Computed values

[SCAN+rVV10] CoCuSb3 in P6_3mc, no. 186: theoretical band gap = 0.00 eV
[PBEsol+SOC] Ti2CrIr2NiGa2 in P-4m2: net moment = 0.13 μB/atom
[evGW0@r²SCAN] AuNCO in Cmcm, no. 63: theoretical smallest direct gap = 2.344 eV
[HSE06+D3] C14H8S2 in P2_1/c, no. 14: mean electron mass = 2.00 m_e
[rev-vdW-DF2] HfPt2S6 in P-31m: mean electron mass = 0.99 m_e
[HSE06+D3(BJ)] P4SO6 in P2_1/c, no. 14: theoretical smallest direct gap = 4.793 eV, hole mass (harmonic mean over directions) = 0.977 m_e
[rMS-RPBEl] CeAg3As2 in P-3m1, no. 164: net moment = 0.16 μB/atom
[HSE06] La6GdSe8 in Fm-3m, no. 225, (001) biaxial strain, ε = -1.2%: density of states within about 0.4 eV of the Fermi level = 0.390 states/eV per atom, largest spin moment on one atom = 7.115 μB, energy relative to the unstrained cell = 4.515 meV/atom, mean in-plane stress, positive in tension = -2.117 GPa
[SevenNet-0 (machine-learned potential)] Cu2PbSeTe2 in Cmc2_1, no. 36 (remark: without LO-TO splitting): top optical phonon = 195 cm-1
[HSE06+D3(BJ)] C6Cl4O2 in P2_1/c, no. 14, at 4.5 GPa: theoretical smallest direct gap = 2.255 eV, hole mass (harmonic mean over directions) = 1.674 m_e
[HSE06] BaBiPO6 in P312: energy of formation = -1.84 eV/atom
[WC] PbMn4Se2Te3 in I-4m2, no. 119: density of states within about 0.2 eV of the Fermi level = 0.163 states/eV per atom, spin polarisation near the Fermi level = -52.85 %, largest spin moment on one atom = 4.770 μB